formula & symmetry & system & functional & remark & result & measured \\
\hline
BSi$_2$P & #122 & - & r²SCAN+SOC & doubtful: it includes the strain energy of another functional's geometry & ΔE$_f$ -0.20 eV atom⁻¹ & - \\
GeMo$_3$C$_3$Sn & #38 & - & PET-OMat-S (machine-learned potential) & without LO-TO splitting & highest-frequency Γ mode without LO–TO splitting 670 cm-1 & - \\
Sr4Sb2O & I4mm & - & HSE06 & - & theoretical VBM–CBM gap 1.58 eV & - \\
chalcopyrite cadmium silicon phosphide & - & +3.6% strain applied along the [110] axis & r2SCAN & - & mean atomic volume 21.5 Å³/atom & - \\
rock-salt CaO & Fm-3m & at 12 GPa & HSE06 & - & theoretical E$_g$^dir 5.678 eV & CaO (NaCl type, Fm-3m) at ambient pressure: smallest direct gap = 6.88 eV (single crystal, 2 K, direct gap at X point) \\
In$_2$HfBr$_6$ & #12 & - & r2SCAN & - & ΔE$_f$ -1.38 eV atom⁻¹ & - \\
CoPt$_2$Ni & #10 & - & r²SCAN+SOC & - & DOS within ~0.2 eV of E$_F$ 0.614 states/eV per atom; largest local magnetic moment (spin contribution) 2.098 μ_B; max. abs. orbital moment on a single atom 0.068 μ_B & - \\
K$_4$H$_2$ClBr & #10 & at 6 GPa & G0W0+BSE & - & binding energy of the lowest Q = 0 exciton 1.035 eV; excitation energy of the lowest-lying bright excitonic state 6.205 eV; RI at 589 nm (incl. excitons) 1.714 & - \\